DFT results

the La-Ni-Au compound LaNiAu$_{2}$ [No. 63] was studied in vdW-DF-C09 (remark: doubtful: it includes the strain energy of another functional's geometry), where its enthalpy of formation equals -0.57 eV/atom.

the scandium titanium nitride Sc$_{3}$Ti$_{5}$N$_{8}$ [No. 166] was studied in r²SCAN, where its enthalpy of formation equals -2.06 eV/atom.

SrSnSeS [Cm] was studied in r2SCAN-L (remark: doubtful: it includes the strain energy of another functional's geometry), where its enthalpy of formation equals -1.39 eV/atom.

Within BLYP, the barium strontium silicide BaSrSi [No. 62] is found to have an enthalpy of formation of -0.42 eV/atom.

Be$_{4}$Sn$_{4}$P$_{4}$BiSb$_{3}$ [No. 1] was studied in HSE06, where its enthalpy of formation equals -0.11 eV/atom.

the strontium magnesium rhodium oxide Sr$_{2}$MgRhO$_{6}$ [No. 87] was studied in PBEsol (remark: not the ground state; doubtful), where its enthalpy of formation equals -2.05 eV/atom.

A sheet of VPtS2Se2 [C2/m] (1 layer) was studied in rVV10, where its enthalpy of formation equals -0.49 eV/atom.

the Y-Ni-In compound YNiIn$_{2}$ [No. 63] was studied in PBEsol, where its enthalpy of formation equals -0.51 eV/atom.

Within MS-B86bl, Mg$_{2}$ScTiRh$_{2}$Pt$_{2}$ [No. 111] (remark: doubtful: it includes the strain energy of another functional's geometry) is found to have an enthalpy of formation of -0.87 eV/atom.

Within LDA, MgZn$_{5}$STe$_{4}$Se [No. 6] (remark: doubtful: it includes the strain energy of another functional's geometry) is found to have an enthalpy of formation of -0.44 eV/atom.

Rb$_{2}$CaZn$_{2}$Se$_{3}$S [No. 8] was studied in SevenNet-0 (machine-learned potential), where its enthalpy of formation equals -1.21 eV/atom.

the yttrium indium nitride Y$_{3}$In$_{2}$N$_{5}$ [No. 71] was studied in r²SCAN, where its enthalpy of formation equals -1.13 eV/atom.

Within r2SCAN+SOC, the Sr-La-Rh compound Sr$_{2}$LaRh [No. 160] is found to have an enthalpy of formation of -0.32 eV/atom.

kyanite (Al2SiO5) [P-1] was studied in SevenNet-0 (machine-learned potential), where its enthalpy of formation equals -2.96 eV/atom. As measured, it has a formation enthalpy of -2594.3 kJ/mol (kyanite, 298 K).

the lanthanum gallium silicide LaGa$_{2}$Si$_{2}$ [No. 164] was studied in r2SCAN+SOC, where its enthalpy of formation equals -0.40 eV/atom.

Ca$_{2}$Zn$_{2}$PS$_{2}$Cl [No. 44] was studied in OFR2 (remark: doubtful: it includes the strain energy of another functional's geometry), where its enthalpy of formation equals -1.22 eV/atom.

NbO$_{2}$I [No. 62] was studied in rev-vdW-DF2, where its enthalpy of formation equals -2.28 eV/atom.

the rubidium chloride RbCl$_{3}$ [No. 166] was studied in PET-OMAD-S (machine-learned potential), where its enthalpy of formation equals -1.06 eV/atom.

Li$_{2}$In$_{4}$Bi$_{2}$Se$_{3}$S [No. 5] was studied in LDA (remark: doubtful: it includes the strain energy of another functional's geometry), where its enthalpy of formation equals -0.50 eV/atom.

Within HSE06, Pd$_{2}$Pt$_{2}$SiGe [No. 74] is found to have an enthalpy of formation of -0.73 eV/atom.

Al$_{2}$AsBi [No. 122] was studied in PET-OMAD-S (machine-learned potential), where its enthalpy of formation equals -0.13 eV/atom.

Within PBEsol, Cd$_{2}$Ge$_{2}$PBi$_{3}$ [No. 5] is found to have an enthalpy of formation of 0.14 eV/atom.

Within r²SCAN, Mg2Hg2Zn3CdS8 [Pm] is found to have an enthalpy of formation of -0.90 eV/atom.

GaAl$_{2}$BN$_{4}$ [No. 82] was studied in PBEsol+D3 (remark: doubtful: it includes the strain energy of another functional's geometry), where its enthalpy of formation equals -1.31 eV/atom.